First-principles data

At the vdW-DF-cx level, a neutral O interstitial in Ge2PbC3 in P3m1 (pure-element reservoirs, 24-atom supercell) (remark: doubtful: it includes the strain energy of another functional's geometry) shows a formation energy of -1.07 eV.
According to PET-OMat-S+D3(BJ) (machine-learned potential), a neutral Al-on-B antisite defect (site 2 of 2) in GaAl2B3N3P3 in P31m (pure-element reservoirs, 36-atom supercell) has a formation energy of -0.45 eV.
At the r2SCAN level, a neutral Ge-on-Si antisite defect in zinc-blende SiGe (32-atom host supercell, Si-rich regime) (remark: doubtful: it includes the strain energy of another functional's geometry) shows a formation energy of -0.08 eV.
At the MACE-MPA-0 (machine-learned potential) level, a neutral B vacancy defect (site 1 of 3) in Al2FeB6 in C2/m (pure-element reservoirs, 27-atom supercell) shows a formation energy of 1.25 eV.
At the r2SCAN level, a neutral Ni vacancy in L10 NiFe in P4/mmm (32-atom cell, Fe-rich) shows a formation energy of 1.87 eV.
According to PBE, a neutral Ti vacancy defect (next to 6 S) in TiSSe in P-3m1 (pure-element reservoirs, 24-atom supercell) (remark: doubtful: it includes the strain energy of another functional's geometry) has a formation energy of 7.00 eV.
According to PBEsol, a neutral Cu interstitial in SiGe5N8 in Pm (pure-element reservoirs, 28-atom supercell) (remark: doubtful) has a formation energy of 3.06 eV.
At the PBEsol level, neutral interstitial Sn in SnSi3 in Pmma (32-atom host supercell, Si-rich regime) (remark: doubtful: it includes the strain energy of another functional's geometry) shows a formation energy of 1.27 eV.
At the MACE-MPA-0 (machine-learned potential) level, a neutral O interstitial in rutile-type ZrO2 in P42/mnm (24-atom cell, O-rich) shows a formation energy of 1.30 eV.
At the WC level, a neutral Hf vacancy defect in InHf3N4 in Pm-3m (pure-element reservoirs, 32-atom supercell) (remark: doubtful: it includes the strain energy of another functional's geometry) shows a formation energy of 2.34 eV.
According to r2SCAN+D3(BJ), a neutral Se-on-Mo antisite defect (site 1 of 4) in Mo4Se3S5 in Cm (pure-element reservoirs, 24-atom supercell) has a formation energy of 6.22 eV.
According to r2SCAN, a neutral K vacancy defect (7-fold site) in K2PO3F in Pnma (pure-element reservoirs, 28-atom supercell) has a formation energy of 5.55 eV.